| Formula | Space group | System | Theory | Remark | Result |
|---|---|---|---|---|---|
| Na3TeH | P63/mmc | S_Te, site fraction 1/6 | PBEsol+D3(BJ) | doubtful: it includes the strain energy of another functional's geometry | substitution energy -0.3 eV |
| MgZr5Zn4 (101) surface | P4/mmm | thickness t = 6.5 Å | HSE06 hybrid DFT | - | work function 3.8 eV |